{"compound": "CsRb3Br8", "space_group": "Cm", "method": "PET-OMAD-S (machine-learned potential)", "formation energy [eV/atom]": -1.35}
{"compound": "ordered CaSe0.25Te0.75", "space_group": "Cmmm", "system": "uniaxial strain ε = +1.5% along [010]", "method": "DFT (r2SCAN)", "lowest optical phonon at the zone centre (negative if imaginary) [cm⁻¹]": 63.44, "mean electronic relative permittivity": 5.694, "long-wavelength refractive index (mean over directions)": 2.386}
{"compound": "ordered Ga0.25In0.75Sb0.75As0.25", "space_group": "Pmm2", "method": "optB88-vdW", "shear modulus (Hill average) [GPa]": 19.87, "Young's modulus (Hill average) [GPa]": 51.09, "Poisson's ratio (Hill average)": 0.286, "Vickers hardness (empirical estimate) [GPa]": 3.000, "longitudinal speed of sound in a polycrystal [km/s]": 3.538, "transverse speed of sound in a polycrystal [km/s]": 1.938}
{"compound": "In2STeSe", "space_group": "Cc", "method": "r2SCANh", "remark": "doubtful: it includes the strain energy of another functional's geometry", "energy of mixing from In2STe2 and In2SSe2 in the Imm2 structure [meV/atom]": 3.803}